1. AcSi2P2N7 (Pmn21): DFT-r2SCAN V/N 12 Å³/atom
2. CaBiO<sub>2</sub>Cl (P2<sub>1</sub>/m): r2SCAN+rVV10 magnetic moment 0.0 μB/atom